DFT results

Calculations on one impact of a neutral 5 eV H atom on rearranged form of amorphous Si3N4 with F and NH (incident along the normal, on a line that passes 1.77 Å from H 0.7 Å above the top and 1.30 Å from N at the top, slab at 0 K, depths below the host's highest atom, negative above it) with r2SCAN molecular dynamics (remark: one trajectory, not a mean; a learned potential made the glass) yield an instantaneous separation r between the projectile and its nearest neighbour at 12.4 fs of 1.27 Å, an instantaneous separation r between the projectile and its nearest neighbour at 14.7 fs of 1.40 Å, an instantaneous separation r between the projectile and its nearest neighbour at 19.4 fs of 1.75 Å, an instantaneous separation r between the projectile and its nearest neighbour at 26 fs of 1.71 Å, an instantaneous separation r between the projectile and its nearest neighbour at 33.1 fs of 1.81 Å and an instantaneous separation r between the projectile and its nearest neighbour at 37.5 fs of 2.87 Å.